Within r²SCAN, Sr6Ag3Ge5 (Cm) is found to have a volume of 27.1 Å³ per atom.